DFT results

## CaCrF5 in C2/c, #15
r2SCANh results
calculated Eg^dir: 4.47 eV
crystal density: 3.16 g/cm^3
ΔE vs. competing phases: 6 meV/atom

## YMoO3 in Pnma, #62
DFT (HSE06) results
energy gap Eg of the HSE06 starting point for one-shot GW: 2.86 eV